First-principles data

| Formula | Theory | Remark | Result |
|---|---|---|---|
| Zr19.9Ta7.7Hf4.5O67.9 glass | r2SCAN+rVV10 | a learned potential made the glass | harmonic heat capacity (100 K) 0.146 J/(g K); harmonic heat capacity (150 K) 0.225 J/(g K); harmonic heat capacity (200 K) 0.287 J/(g K); harmonic heat capacity (250 K) 0.334 J/(g K); harmonic heat capacity (300 K) 0.367 J/(g K); harmonic heat capacity (400 K) 0.411 J/(g K) |
| GeSiTeS glass (atomic ratio Ge:Si:Te:S = 44:13:13:30) | r2SCAN+rVV10 | a learned potential made the glass | harmonic heat capacity (500 K) 0.387 J/(g K); harmonic heat capacity (600 K) 0.392 J/(g K) |
| SiTe glass (atomic ratio Si:Te = 49:51) | r2SCAN+rVV10 | a learned potential made the glass | harmonic heat capacity (100 K) 0.182 J/(g K); harmonic heat capacity (150 K) 0.225 J/(g K); harmonic heat capacity (200 K) 0.254 J/(g K); harmonic heat capacity (250 K) 0.272 J/(g K); harmonic heat capacity (300 K) 0.283 J/(g K); harmonic heat capacity (400 K) 0.296 J/(g K) |
| WO3 glass | r2SCAN+rVV10 | a learned potential made the glass; the cells have voids | harmonic heat capacity (500 K) 0.370 J/(g K); harmonic heat capacity (600 K) 0.386 J/(g K) |
| GePTeSe glass (atomic ratio Ge:P:Te:Se = 20:10:18:52) | r2SCAN+rVV10 | a learned potential made the glass | harmonic heat capacity (100 K) 0.207 J/(g K); harmonic heat capacity (150 K) 0.247 J/(g K); harmonic heat capacity (200 K) 0.268 J/(g K); harmonic heat capacity (250 K) 0.280 J/(g K); harmonic heat capacity (300 K) 0.287 J/(g K); harmonic heat capacity (400 K) 0.295 J/(g K) |
| InAgAsSe glass (atomic ratio In:Ag:As:Se = 17:5:21:57) | r2SCAN+rVV10 | a learned potential made the glass | harmonic heat capacity (100 K) 0.213 J/(g K); harmonic heat capacity (150 K) 0.249 J/(g K); harmonic heat capacity (200 K) 0.266 J/(g K); harmonic heat capacity (250 K) 0.274 J/(g K); harmonic heat capacity (300 K) 0.279 J/(g K); harmonic heat capacity (400 K) 0.284 J/(g K) |
| In36.1Zn4.9O59 glass | r2SCAN+rVV10 | a learned potential made the glass | harmonic heat capacity (100 K) 0.170 J/(g K); harmonic heat capacity (150 K) 0.245 J/(g K); harmonic heat capacity (200 K) 0.302 J/(g K); harmonic heat capacity (250 K) 0.342 J/(g K); harmonic heat capacity (300 K) 0.370 J/(g K); harmonic heat capacity (400 K) 0.404 J/(g K) |
| amorphous Al40Si40Ca20 oxynitride with 28% N | r2SCAN+rVV10 | a learned potential made the glass | harmonic heat capacity (100 K) 0.245 J/(g K); harmonic heat capacity (150 K) 0.403 J/(g K); harmonic heat capacity (200 K) 0.537 J/(g K); harmonic heat capacity (250 K) 0.648 J/(g K); harmonic heat capacity (300 K) 0.738 J/(g K); harmonic heat capacity (400 K) 0.867 J/(g K) |
| CoHfZr glass (atomic ratio Co:Hf:Zr = 81:10:9) | r²SCAN | a learned potential made the glass | harmonic heat capacity (500 K) 0.329 J/(g K); harmonic heat capacity (600 K) 0.332 J/(g K) |
| AsTeSe glass (atomic ratio As:Te:Se = 5:49:46) | r2SCAN+rVV10 | a learned potential made the glass | harmonic heat capacity (100 K) 0.194 J/(g K); harmonic heat capacity (150 K) 0.217 J/(g K); harmonic heat capacity (200 K) 0.228 J/(g K); harmonic heat capacity (250 K) 0.233 J/(g K); harmonic heat capacity (300 K) 0.236 J/(g K); harmonic heat capacity (400 K) 0.239 J/(g K) |
| WMo glass (atomic ratio W:Mo = 55:45) | r²SCAN | a learned potential made the glass; some cells are partly ordered | harmonic heat capacity (500 K) 0.170 J/(g K); harmonic heat capacity (600 K) 0.171 J/(g K) |
| amorphous In42Sn40W18 oxide | r2SCAN+rVV10 | a learned potential made the glass | harmonic heat capacity (500 K) 0.412 J/(g K); harmonic heat capacity (600 K) 0.425 J/(g K) |
| amorphous Fe57B20Hf13Zr10 | r²SCAN | a learned potential made the glass | harmonic heat capacity (500 K) 0.356 J/(g K); harmonic heat capacity (600 K) 0.362 J/(g K) |
| amorphous Ni55Ta20Si15Al10 | r²SCAN | a learned potential made the glass | harmonic heat capacity (100 K) 0.176 J/(g K); harmonic heat capacity (150 K) 0.236 J/(g K); harmonic heat capacity (200 K) 0.269 J/(g K); harmonic heat capacity (250 K) 0.288 J/(g K); harmonic heat capacity (300 K) 0.300 J/(g K); harmonic heat capacity (400 K) 0.313 J/(g K) |
| Si29.6La5.1Al1.8O51.4N12.1 glass | r2SCAN+rVV10 | a learned potential made the glass | harmonic heat capacity (100 K) 0.211 J/(g K); harmonic heat capacity (150 K) 0.332 J/(g K); harmonic heat capacity (200 K) 0.434 J/(g K); harmonic heat capacity (250 K) 0.520 J/(g K); harmonic heat capacity (300 K) 0.591 J/(g K); harmonic heat capacity (400 K) 0.698 J/(g K) |
| SnGeSiS glass (atomic ratio Sn:Ge:Si:S = 9:50:11:30) | r2SCAN+rVV10 | a learned potential made the glass | harmonic heat capacity (100 K) 0.236 J/(g K); harmonic heat capacity (150 K) 0.303 J/(g K); harmonic heat capacity (200 K) 0.341 J/(g K); harmonic heat capacity (250 K) 0.364 J/(g K); harmonic heat capacity (300 K) 0.378 J/(g K); harmonic heat capacity (400 K) 0.394 J/(g K) |